wurtzite GaN with germanium substituted on 6.25% of cation sites and a compensating cation-vacancy concentration of 2.08% of cation sites, zero stress, one Ga44Ge3N48 SQS supercell, coherent switching path through the planar layered-hexagonal structure; r2SCAN+rVV10 (remark: this method missed its lab check; real films switch at far lower fields); intrinsic coercive field for forward switching, from the steepest slope of the energy path 38.9 MV/cm; backward-switching intrinsic E_c, from the steepest gradient of the energy–polarization path 38.8 MV/cm
polar orthorhombic HfO2 (space group 29) with cation-site Sr at 3.12% and compensating O vacancies on 1.56% of the O sublattice, cell relaxed to zero stress, single Hf31SrO63 SQS, all units switched together through Pbcm, oxygen penetrating the cation planes; DFT (r2SCAN) (remark: the same calculation in r2SCAN+rVV10 missed its lab check; real films switch at far lower fields); intrinsic coercive field for forward switching, from the steepest slope of the energy path 19.3 MV/cm; backward-switching intrinsic E_c, from the steepest gradient of the energy–polarization path 18.7 MV/cm
Ga-doped wurtzite Al0.67Sc0.33N with Ga on 16.7% of cation sites, uniform switching path through layered-hexagonal, (0001) film, ε_biax = -3%, one quasirandom Al24Sc16Ga8N48 cell; DFT (PBEsol) (remark: the same calculation in r2SCAN+rVV10 missed its lab check; real films switch at far lower fields); intrinsic coercive field for forward switching, from the steepest slope of the energy path 33.9 MV/cm; backward-switching intrinsic E_c, from the steepest gradient of the energy–polarization path 34.4 MV/cm
B-doped wurtzite AlN with B on 16.7% of cation sites, uniform switching path through layered-hexagonal, (0001) film, ε_biax = -1%, one quasirandom Al40B8N48 cell; r2SCAN+rVV10 (remark: this method missed its lab check; real films switch at far lower fields); intrinsic coercive field for forward switching, from the steepest slope of the energy path 40.8 MV/cm; backward-switching intrinsic E_c, from the steepest gradient of the energy–polarization path 40.2 MV/cm
ZrO2:(In,Ta) in the polar Pca2₁ phase, on 12.5% and 12.5% of cation sites respectively, σ = 0, Zr24In4Ta4O64 SQS (one configuration), homogeneous P reversal through P4_2/nmc; r2SCAN+rVV10 (remark: this method missed its lab check; real films switch at far lower fields); intrinsic coercive field for forward switching, from the steepest slope of the energy path 8.0 MV/cm; backward-switching intrinsic E_c, from the steepest gradient of the energy–polarization path 14.0 MV/cm
polar orthorhombic Hf0.5Zr0.5O2 (space group 29) with cation-site Sc at 6.25% and compensating O vacancies on 1.56% of the O sublattice, (111) thin film, in-plane biaxial strain -1%, one Hf15Zr15Sc2O63 quasirandom supercell, homogeneous ferroelectric switching along the polar/spacer layer-exchange path; DFT (r2SCAN) (remark: the same calculation in r2SCAN+rVV10 missed its lab check; real films switch at far lower fields); intrinsic coercive field for forward switching, from the steepest slope of the energy path 11.4 MV/cm; backward-switching intrinsic E_c, from the steepest gradient of the energy–polarization path 10.5 MV/cm
polar orthorhombic HfO2 (space group 29) with cation-site Ca at 3.12% and compensating O vacancies on 1.56% of the O sublattice, (001) thin film, in-plane biaxial strain 0%, one Hf31CaO63 quasirandom supercell, homogeneous ferroelectric switching with the path passing through the tetragonal polymorph; DFT (PBEsol) (remark: the same calculation in r2SCAN+rVV10 missed its lab check; real films switch at far lower fields); intrinsic coercive field for forward switching, from the steepest slope of the energy path 14.4 MV/cm; backward-switching intrinsic E_c, from the steepest gradient of the energy–polarization path 11.6 MV/cm
polar orthorhombic Hf0.5Zr0.5O2 (space group 29) with cation-site Ni at 9.38% and compensating O vacancies on 4.69% of the O sublattice, σ = 0, Zr15Hf14Ni3O61 SQS (one configuration), homogeneous P reversal through P4_2/nmc; r2SCAN+rVV10 (remark: this method missed its lab check; real films switch at far lower fields); intrinsic coercive field for forward switching, from the steepest slope of the energy path 8.4 MV/cm; backward-switching intrinsic E_c, from the steepest gradient of the energy–polarization path 4.1 MV/cm
wurtzite Al0.75Sc0.25N with Y on 16.7% of the cation sites, (0001) film at -2% biaxial strain, one quasi-random Al28Sc12Y8N48 cell, uniform polarization reversal through the layered hexagonal structure; DFT (LDA) (remark: the same calculation in r2SCAN+rVV10 missed its lab check; real films switch at far lower fields); intrinsic coercive field for forward switching, from the steepest slope of the energy path 33.6 MV/cm; backward-switching intrinsic E_c, from the steepest gradient of the energy–polarization path 33.8 MV/cm
Sc-doped wurtzite GaN with Sc on 8.33% of cation sites, uniform switching path through layered-hexagonal, (0001) film, ε_biax = -2%, one quasirandom Ga44Sc4N48 cell; DFT (PBEsol) (remark: the same calculation in r2SCAN+rVV10 missed its lab check; real films switch at far lower fields); intrinsic coercive field for forward switching, from the steepest slope of the energy path 47.4 MV/cm; backward-switching intrinsic E_c, from the steepest gradient of the energy–polarization path 47.0 MV/cm
wurtzite Al0.67Sc0.33N with B on 16.7% of the cation sites, (0001) film at -2% biaxial strain, one quasi-random Al24Sc16B8N48 cell, uniform polarization reversal through the layered hexagonal structure; DFT (r2SCAN) (remark: the same calculation in r2SCAN+rVV10 missed its lab check; real films switch at far lower fields); intrinsic coercive field for forward switching, from the steepest slope of the energy path 34.2 MV/cm; backward-switching intrinsic E_c, from the steepest gradient of the energy–polarization path 26.6 MV/cm
polar orthorhombic Hf0.5Zr0.5O2 (space group 29) with cation-site La at 6.25% and compensating O vacancies on 1.56% of the O sublattice, (111) thin film, in-plane biaxial strain -2%, one Hf15Zr15La2O63 quasirandom supercell, homogeneous ferroelectric switching with the path passing through the tetragonal polymorph; DFT (r2SCAN) (remark: the same calculation in r2SCAN+rVV10 missed its lab check; real films switch at far lower fields); intrinsic coercive field for forward switching, from the steepest slope of the energy path 6.8 MV/cm; backward-switching intrinsic E_c, from the steepest gradient of the energy–polarization path 3.7 MV/cm
wurtzite AlN with Mg on 25% of the cation sites and Ta on 12.5% of the cation sites, (0001) film at -1% biaxial strain, one quasi-random Al30Mg12Ta6N48 cell, uniform polarization reversal through the layered hexagonal structure; DFT (r2SCAN) (remark: the same calculation in r2SCAN+rVV10 missed its lab check; real films switch at far lower fields); intrinsic coercive field for forward switching, from the steepest slope of the energy path 28.1 MV/cm; backward-switching intrinsic E_c, from the steepest gradient of the energy–polarization path 26.5 MV/cm
Mg-doped wurtzite ZnO with Mg on 66.7% of cation sites, uniform switching path through layered-hexagonal, (0001) film, ε_biax = -1%, one quasirandom Mg32Zn16O48 cell; DFT (LDA) (remark: the same calculation in r2SCAN+rVV10 missed its lab check; real films switch at far lower fields); intrinsic coercive field for forward switching, from the steepest slope of the energy path 26.1 MV/cm; backward-switching intrinsic E_c, from the steepest gradient of the energy–polarization path 26.1 MV/cm
polar orthorhombic Hf0.5Zr0.5O2 (space group 29) with cation-site Ca at 3.12% and compensating O vacancies on 1.56% of the O sublattice, (001) thin film, in-plane biaxial strain 0%, one Zr16Hf15CaO63 quasirandom supercell, homogeneous ferroelectric switching with the path passing through the tetragonal polymorph; DFT (PBEsol) (remark: the same calculation in r2SCAN+rVV10 missed its lab check; real films switch at far lower fields); intrinsic coercive field for forward switching, from the steepest slope of the energy path 10.3 MV/cm; backward-switching intrinsic E_c, from the steepest gradient of the energy–polarization path 8.3 MV/cm
wz-GaN:Zn,Nb with 33.3% Zn and 16.7% Nb as percentages of all cation sites, zero stress, one Ga24Zn16Nb8N48 SQS supercell, coherent switching path through the planar layered-hexagonal structure; DFT (r2SCAN) (remark: the same calculation in r2SCAN+rVV10 missed its lab check; real films switch at far lower fields); intrinsic coercive field for forward switching, from the steepest slope of the energy path 18.9 MV/cm; backward-switching intrinsic E_c, from the steepest gradient of the energy–polarization path 23.0 MV/cm
polar orthorhombic (Pca21) ZrO2 with Zn on 6.25% of the cation sites and compensating vacancies on 3.12% of the O sites, stress-free, one quasi-random Zr30Zn2O62 cell, uniform polarization reversal through the tetragonal structure; DFT (LDA) (remark: the same calculation in r2SCAN+rVV10 missed its lab check; real films switch at far lower fields); intrinsic coercive field for forward switching, from the steepest slope of the energy path 6.4 MV/cm; backward-switching intrinsic E_c, from the steepest gradient of the energy–polarization path 7.8 MV/cm
polar orthorhombic Hf0.5Zr0.5O2 (space group 29) with cation-site Al at 6.25% and compensating O vacancies on 1.56% of the O sublattice, ε = +1% (biaxial), (111) film, Hf15Zr15Al2O63 SQS supercell, uniform P reversal, oxygen moving across the cation planes via a Pbcm structure; DFT (r2SCAN) (remark: the same calculation in r2SCAN+rVV10 missed its lab check; real films switch at far lower fields); intrinsic coercive field for forward switching, from the steepest slope of the energy path 17.3 MV/cm; backward-switching intrinsic E_c, from the steepest gradient of the energy–polarization path 16.3 MV/cm
scandium-doped wurtzite AlN, 25% of cation sites, column-ordered along the c direction, Al36Sc12N48 cell at zero stress, uniform ferroelectric switching through the h-BN-like structure; DFT (LDA) (remark: the same calculation in r2SCAN+rVV10 missed its lab check; real films switch at far lower fields); intrinsic coercive field for forward switching, from the steepest slope of the energy path 15.6 MV/cm; backward-switching intrinsic E_c, from the steepest gradient of the energy–polarization path 15.5 MV/cm
polar o-ZrO2 co-doped with cation-site La (12.5%) and anion-site F (6.25%), σ = 0, Zr28La4O60F4 SQS (one configuration), homogeneous P reversal through P4_2/nmc; DFT (LDA) (remark: the same calculation in r2SCAN+rVV10 missed its lab check; real films switch at far lower fields); intrinsic coercive field for forward switching, from the steepest slope of the energy path 6.9 MV/cm; backward-switching intrinsic E_c, from the steepest gradient of the energy–polarization path 2.3 MV/cm
wurtzite GaN with B on 8.33% of the cation sites, stress-free, one quasi-random Ga44B4N48 cell, uniform polarization reversal through the layered hexagonal structure; DFT (r2SCAN) (remark: the same calculation in r2SCAN+rVV10 missed its lab check; real films switch at far lower fields); intrinsic coercive field for forward switching, from the steepest slope of the energy path 37.2 MV/cm; backward-switching intrinsic E_c, from the steepest gradient of the energy–polarization path 37.5 MV/cm
polar Pca2₁ phase of HfO2 with 18.8 cat.% Ti, stress-free, one SQS (Hf26Ti6O64), homogeneous switching, polar layers become spacers and spacers become polar; r2SCAN+rVV10 (remark: this method missed its lab check; real films switch at far lower fields); intrinsic coercive field for forward switching, from the steepest slope of the energy path 9.8 MV/cm; backward-switching intrinsic E_c, from the steepest gradient of the energy–polarization path 12.8 MV/cm
polar orthorhombic (Pca21) Hf0.5Zr0.5O2 with La on 6.25% of the cation sites, Ge on 3.12% of the cation sites and compensating vacancies on 1.56% of the O sites, stress-free, one quasi-random Zr15Hf14La2GeO63 cell, uniform polarization reversal through the tetragonal structure; r2SCAN+rVV10 (remark: this method missed its lab check; includes an atom's hop to another site; real films switch at far lower fields); intrinsic coercive field for forward switching, from the steepest slope of the energy path 19.2 MV/cm; backward-switching intrinsic E_c, from the steepest gradient of the energy–polarization path 7.0 MV/cm
polar orthorhombic (Pca21) ZrO2 with Sc on 6.25% of the cation sites and F on 3.12% of the anion sites, stress-free, one quasi-random Zr30Sc2O62F2 cell, uniform polarization reversal through the tetragonal structure; r2SCAN+rVV10 (remark: this method missed its lab check; real films switch at far lower fields); intrinsic coercive field for forward switching, from the steepest slope of the energy path 11.8 MV/cm; backward-switching intrinsic E_c, from the steepest gradient of the energy–polarization path 10.3 MV/cm
polar orthorhombic ZrO2 (space group Pca2₁), (001)-oriented film under -2% epitaxial (biaxial) strain, coherent polarization switching through the tetragonal phase; DFT (PBEsol) (remark: the same calculation in r2SCAN+rVV10 missed its lab check; real films switch at far lower fields); intrinsic coercive field for forward switching, from the steepest slope of the energy path 11.2 MV/cm; backward-switching intrinsic E_c, from the steepest gradient of the energy–polarization path 11.3 MV/cm
B-doped wurtzite Al0.67Sc0.33N with B on 8.33% of cation sites, uniform switching path through layered-hexagonal, (0001) film, ε_biax = -2%, one quasirandom Al28Sc16B4N48 cell; r2SCAN+rVV10 (remark: this method missed its lab check; real films switch at far lower fields); intrinsic coercive field for forward switching, from the steepest slope of the energy path 25.9 MV/cm; backward-switching intrinsic E_c, from the steepest gradient of the energy–polarization path 42.5 MV/cm
polar Pca2₁ phase of HfO2 with 18.8 cat.% Sn, σ = 0, Hf26Sn6O64 SQS (one configuration), homogeneous P reversal through P4_2/nmc; r2SCAN+rVV10 (remark: this method missed its lab check; the tetragonal structure is distorted; real films switch at far lower fields); intrinsic coercive field for forward switching, from the steepest slope of the energy path 19.7 MV/cm; backward-switching intrinsic E_c, from the steepest gradient of the energy–polarization path 17.2 MV/cm
La-doped wurtzite Al0.67Sc0.33N with La on 8.33% of cation sites, uniform switching path through layered-hexagonal, (0001) film, ε_biax = -1%, one quasirandom Al28Sc16La4N48 cell; DFT (PBEsol) (remark: the same calculation in r2SCAN+rVV10 missed its lab check; real films switch at far lower fields); intrinsic coercive field for forward switching, from the steepest slope of the energy path 33.2 MV/cm; backward-switching intrinsic E_c, from the steepest gradient of the energy–polarization path 29.7 MV/cm
polar Pca2₁ phase of Hf0.5Zr0.5O2 with 6.25 cat.% Ti, (111) thin film, in-plane biaxial strain +1%, one Hf15Zr15Ti2O64 quasirandom supercell, homogeneous ferroelectric switching with the path passing through the tetragonal polymorph; DFT (PBEsol) (remark: the same calculation in r2SCAN+rVV10 missed its lab check; real films switch at far lower fields); intrinsic coercive field for forward switching, from the steepest slope of the energy path 10.0 MV/cm; backward-switching intrinsic E_c, from the steepest gradient of the energy–polarization path 16.0 MV/cm
wurtzite GaN with Sc on 25% of the cation sites, (0001) film at -3% biaxial strain, one quasi-random Ga36Sc12N48 cell, uniform polarization reversal through the layered hexagonal structure; DFT (r2SCAN) (remark: the same calculation in r2SCAN+rVV10 missed its lab check; real films switch at far lower fields); intrinsic coercive field for forward switching, from the steepest slope of the energy path 45.5 MV/cm; backward-switching intrinsic E_c, from the steepest gradient of the energy–polarization path 46.9 MV/cm
Y–Ce co-doped polar o-phase HfO2 (Pca2_1) with Y on 6.25% and Ce on 3.12% of cation sites, compensated by vacancies on 1.56% of O sites, cell relaxed to zero stress, single Hf29Y2CeO63 SQS, all units switched together through Pbcm, oxygen penetrating the cation planes; DFT (PBEsol) (remark: the same calculation in r2SCAN+rVV10 missed its lab check; real films switch at far lower fields); intrinsic coercive field for forward switching, from the steepest slope of the energy path 17.3 MV/cm; backward-switching intrinsic E_c, from the steepest gradient of the energy–polarization path 19.2 MV/cm
HfO2:(Al,Nb) in the polar Pca2₁ phase, on 3.12% and 3.12% of cation sites respectively, σ = 0, Hf30AlNbO64 SQS (one configuration), homogeneous P reversal through P4_2/nmc; r2SCAN+rVV10 (remark: this method missed its lab check; the tetragonal structure is distorted; real films switch at far lower fields); intrinsic coercive field for forward switching, from the steepest slope of the energy path 15.8 MV/cm; backward-switching intrinsic E_c, from the steepest gradient of the energy–polarization path 15.3 MV/cm